DFT results

[vdW-DF2] HgTe (space group P63/mmc), at 1 GPa (remark: doubtful): mean magnitude of the group velocity on the Fermi surface = 2.716 10⁵ m/s
[PET-OMat-S (machine-learned potential)] Ti2MnFe (space group P4/mmm, tetragonal), P4/mmm order with 67% unlike pairs: V/N = 13.1 Å^3/atom